Formula & System & Theory & Remark & Thermochemical reaction threshold ΔE(0 K) [eV] \\
\hline
gas-phase dissociative ionization e⁻ + (SiMeCl2)2 → CH3SiCl2SiCl2⁺ + CH3 + 2 e⁻ & parent molecule: 1,1,2,2-tetrachloro-1,2-dimethyldisilane & B2GP-PLYP-D3(BJ)//ωB97X-D3(BJ) & not checked against measurements & 10.99 \\
gas-phase dissociative electron attachment e⁻ + WF5(OSiMe3) → WF4(OSiMe3)⁻ + F & - & ωB97M-V//ωB97X-D3(BJ) & not checked against measurements; a ground state's spin is unsure & 3.07 \\
the gas-phase dissociative electron attachment e⁻ + CHF2CF2CH2F → CH2FCF2 + CHF2⁻ & parent molecule: 1,1,2,2,3-pentafluoropropane & CCSD(T)//ωB97X-D3(BJ) & not checked against measurements & 3.31 \\
gas-phase reaction e + ZrO2 → ZrO + O⁺ + 2e & - & r²SCAN-D4//ωB97X-D3(BJ) & not checked against measurements; a ground state's spin is unsure & 20.31 \\